Calculated properties

Ag4ZnCdO8 [F-43m] / DFT (PBEsol) (remark: doubtful: the cells may be in different spin or electronic states, so their differences needn't come from the stated change) / density of states within about 0.4 eV of the Fermi level: 0.934 states/eV per atom
WAl8 [I4/mmm] / SevenNet-0 (machine-learned potential) (remark: doubtful: it relaxed to a cell whose proportions differ from the given one's by over 8%) / elastic constant C11: 86.55 GPa / elastic constant C12: 105.5 GPa / elastic constant C13: 78.16 GPa / elastic constant C33: 101.0 GPa / elastic constant C44: -6.43 GPa